Computed values

Q: What does RPBE give for palladium at the Σ3 (110) twist boundary in body-centered cubic molybdenum (1 solute atom per 0.84 nm²) (remark: the same calculation in r2SCAN missed its lab check)?
A: The lowest segregation energy, referenced to a substitutional site in bulk Mo (negative values favour segregation) is -0.42 eV.